crystal & symmetry & functional & result \\
\hline
CaPb & P4/mmm & phonons alone in PBEsol, at 300 K & mean free path of electrons at 300 K 9.6 nm \\
Li2VO3 & C2/c & r2SCAN+U & formation energy -2.48 eV per atom \\
AgAu3Bi2 & R-3m & DFT (PBEsol) & logarithmic mean energy of the phonons that couple 5.6 meV; London penetration depth without defects 54 nm; coherence length without defects 1707 nm; product of λ and the phonons' mean square energy 23 meV² \\
Ru$_{2}$CeP$_{2}$ & I4/mmm & r2SCAN meta-GGA & formation energy -1.11 eV per atom \\
Zr$_{3}$O & R$\bar{3}$c & DFT (PBEsol) & rise of pressure for each kelvin at fixed volume and 300 K by PBEsol 2.80 MPa/K; absolute value of the change of pressure for each kelvin at fixed volume and 300 K by PBEsol 2.80 MPa/K \\
Mg$_{2}$SrF$_{6}$ & P$\bar{3}$1m & r2SCAN meta-GGA & shear modulus 33 GPa; Young's modulus 87 GPa \\
LaNiZn & P-62m & r2SCAN meta-GGA & phonon-limited resistivity at 300 K along the best direction 51.27 μΩ cm \\
IrSiP & Pmn21 & HSE06 hybrid DFT & calculated least direct gap 1.15 eV \\